Calculated properties

## GeSe₂ in the amorphous state, reaction Se-Se + CH3OH → Se-OCH3 + H-Se of one molecule with one Se-Se bond, representative 2.35 Å Se–Se bond, attacked Se with 1 Se + 1 Ge neighbours, leaving Se with 1 Se + 1 Ge at 97° to the bond
PBE0-D3(BJ) on r²SCAN+rVV10 geometries results
remark: not checked against measurements; a learned potential made the glass; includes a lasting rearrangement of the glass
energy of the molecule beside the bond before it reacts (relative to the free gas and the empty glass): -0.45 eV